Computed values

compound	symmetry	functional	remark	net magnetization [Bohr magnetons per atom]
Sr3GeO	P63/mmc, No. 194	r2SCAN+rVV10	-	0.0
half-Heusler TiPtSn	F-43m, No. 216	r2SCAN+rVV10	-	0.0
CuMgF6	P-1, No. 2	r2SCAN+rVV10	-	0.0
orthorhombic Gd2TiO5	-	r2SCAN	the magnetic order is undecided	0.0
HfMoSi2	Pbam, No. 55	r2SCAN	-	0.0
Ba2AcZr3AsO8	P4/nmm, No. 129	r2SCAN	-	0.0
Ti4GeSi7	P-1, No. 2	r2SCAN	-	0.0
Sc4Zr3Pt8	Pm-3m	r2SCAN	-	0.0
Mg3Co2Mn2O8	C2/m, No. 12	r2SCAN+U	-	0.1
A15 Zr3Sn	Pm-3n	r2SCAN	-	0.2
MnFeAs	F-43m, No. 216	r2SCAN	-	0.7
Rh2GeAs	Pmn21, No. 31	r2SCAN	-	0.0
CaC2-II	C2/c, No. 15	r2SCAN	-	0.0
AlTiAsO6	P42nm	HSE06	-	0.0
LaIr2Si	I41/amd, No. 141	r2SCAN	-	0.0
CoAl2	Fm-3m, No. 225	r2SCAN	-	0.0
NaBaZrSbO6	R3, No. 146	r2SCAN	-	0.0
In4Se5S	C2/m, No. 12	r2SCANh	-	0.0
Bi3Ga5O12	R3c, No. 161	r2SCAN+rVV10	-	0.0
CaCuGe3	Pm-3n, No. 223	r2SCAN	-	0.0
RaSn2O5	P21/c, No. 14	HSE06	-	0.0
InAs3O9	Cc, No. 9	r2SCAN	-	0.0
Co2Ni3Pt9	P2/m, No. 10	r2SCAN	the magnetic order is undecided	0.7
La5Pb3O	I4/mcm, No. 140	r2SCAN	-	0.1
Nb2GeC MAX phase	P63/mmc, No. 194	r2SCAN+rVV10	-	0.0
CdZnSeS	R3m	r2SCAN	-	0.0
PdBi2	I4/mmm, No. 139	r2SCAN	-	0.0
VW2CoB3	Cmcm	r2SCAN	-	0.0
Ca4Ni3Rh3Ga2	R-3m	r2SCAN	-	0.0
SrZrO3	Pnma, No. 62	r2SCAN	-	0.0
CuTcO4	I41/a, No. 88	r2SCAN	-	0.0
Sc2ZrC2Bi2	R-3m, No. 166	r2SCAN+D4	-	0.0